crystal & symmetry & functional & remark & result \\
\hline
NbSi₃C₄ & No. 160 & LDA & doubtful: it includes the strain energy of another functional's geometry & ΔE_f -0.03 eV per atom \\
IrLiCs₂Cl₆ & No. 225 & r²SCAN & - & electron band mass 0.83 m₀ \\